MgSnN$_2$(11$\bar{2}$0) (space group R3m, #160), d$_{slab}$ = 10.1 Å
functional: DFT-LDA
electron affinity: 5.0 eV

NbMoS$_2$Se$_2$ (space group P$\bar{6}$m2, #187), antimony substituting for molybdenum, substituted fraction x = 1/4
functional: PBE+D3(BJ)
remark: doubtful
density of electronic states g(E) within roughly 0.4 eV on either side of the Fermi level: 0.560 states/eV per atom

MoS2, sheet
functional: HSEsol
calculated band-gap energy: 2.2 eV

B2 IrGa(110), d$_{slab}$ = 6.5 Å
functional: LDA (VWN)
remark: doubtful: it includes the strain energy of another functional's geometry
surface energy per unit area: 1.7 J m⁻²

ZrTiSi$_2$ (space group Pmn2$_1$, #31)
functional: AM05
remark: doubtful: it includes the strain energy of another functional's geometry
ΔH$_f$: -0.9 eV/atom

IrCuAl$_4$ (space group R$\bar{3}$m, #166)
functional: GGA-PBE
elastic stiffness coefficient c$_{33}$: 182.6 GPa
elastic stiffness coefficient c$_{44}$: 42.54 GPa
Hill-averaged Poisson ratio: 0.323
longitudinal wave velocity of the polycrystalline aggregate: 5.278 km s⁻¹
speed of sound (shear waves, polycrystal): 2.698 km s⁻¹
Debye temperature Θ$_D$ from the average sound velocity: 351.9 K

BaHg(110) (space group Pm$\bar{3}$m, #221), d$_{slab}$ = 8.7 Å
functional: r2SCAN meta-GGA
work function φ: 2.5 eV

BiSb3STe3Se2 (space group Cm)
functional: PBE+D3(BJ)
ΔH$_f$: -0.2 eV/atom

ScInN$_2$ (space group P3m1, #156), germanium substituting for indium (site 1 of 3), substituted fraction x = 1/9
functional: GGA-PBEsol
unit-cell parameter a: 3.225 Å
lattice constant c: 15.63 Å
average nearest-neighbor distance at the 6-coordinate dopant site: 2.142 Å
lattice volume change on a per-atom basis: -1.274 %

SnGe (space group P6$_3$mc, #186)
functional: PBE+D3
remark: doubtful
density of electronic states g(E) within roughly 0.2 eV on either side of the Fermi level: 0.041 states/eV per atom

TaNbP$_2$ (space group Imm2, #44)
functional: RPBE
remark: doubtful: it includes the strain energy of another functional's geometry
ΔH$_f$: -0.9 eV/atom

HfTiO$_4$(100) (space group P$\bar{4}$2$_1$m, #113), d$_{slab}$ = 9.3 Å
functional: GGA-PBE
calculated band-gap energy: 3.1 eV
measured: HfTiO4 (orthorhombic, Pbcn): optical gap 3.42 eV (film, annealed, indirect allowed transition, XPS Hf:Ti 0.38:0.62, optical absorption)

TaSi5C6 (space group P3m1), neutral Si-on-Ta antisite, 48-atom cell
functional: GGA-PBE
density of electronic states g(E) within roughly 0.4 eV on either side of the Fermi level: 0.124 states/eV per atom

YMnAl (space group P4/nmm, #129)
functional: GGA-PBEsol
total magnetic moment per atom: 0.8 μB/atom

WMoS$_3$Te (space group P3m1, #156), neutral tellurium-site vacancy, simulation box of 24 atoms
functional: PBE+D3(BJ)
average outward displacement of the defect's nearest neighbors: -0.066 Å
largest atomic shift in the host crystal: 0.089 Å

MoReS$_2$Te$_2$(110) (space group Imm2, #44), d$_{slab}$ = 10.0 Å
functional: GGA-PBEsol
IP: 4.7 eV